{"formula": "α-MoCl3", "sg": "C2/m", "xc": "r2SCAN+U+rVV10", "mean electron effective mass [electron masses]": 7.40}
{"formula": "BaAgScTe3", "sg": "P2_1/m", "xc": "r2SCAN+rVV10", "mean electron effective mass [electron masses]": 0.54}
{"formula": "SiCH2Cl3", "sg": "P2_1/c", "xc": "r2SCAN+rVV10", "mean electron effective mass [electron masses]": 0.63}
{"formula": "Na2BaPbO4", "sg": "I-42m", "xc": "r2SCAN", "mean electron effective mass [electron masses]": 0.53}
{"formula": "Ca3BeON2", "sg": "P4/mmm", "xc": "r2SCAN", "mean electron effective mass [electron masses]": 0.41}
{"formula": "K4ZnPu3O12", "sg": "Im-3m", "xc": "r2SCAN", "mean electron effective mass [electron masses]": 4.00}
{"formula": "AgIn5Te8", "sg": "P-42m", "xc": "r2SCAN+rVV10", "mean electron effective mass [electron masses]": 0.13}
{"formula": "K2Zr(NH2)6", "sg": "R-3c", "xc": "r2SCAN", "mean electron effective mass [electron masses]": 1.30}
{"formula": "PSe2", "sg": "C2/m", "xc": "r2SCAN+rVV10", "mean electron effective mass [electron masses]": 0.34}
{"formula": "RbPr2CuS4", "sg": "Cmcm", "xc": "r2SCAN+rVV10", "mean electron effective mass [electron masses]": 0.63}
{"formula": "YP5O14", "sg": "C2/c", "xc": "r2SCAN", "mean electron effective mass [electron masses]": 0.57}
{"formula": "Na2TaPN4", "sg": "I-4", "xc": "r2SCAN", "mean electron effective mass [electron masses]": 1.10}
{"formula": "CsKGa2H8", "sg": "R-3", "xc": "r2SCAN", "mean electron effective mass [electron masses]": 0.64}
{"formula": "KSbTe2S6", "sg": "R3", "xc": "r2SCAN+rVV10", "mean electron effective mass [electron masses]": 0.52}
{"formula": "beta-GaS", "sg": "P6_3/mmc", "xc": "r2SCAN+rVV10", "mean electron effective mass [electron masses]": 0.52}
{"formula": "MgCoSiO4", "sg": "Pnma", "xc": "r2SCAN+U", "mean electron effective mass [electron masses]": 23.00}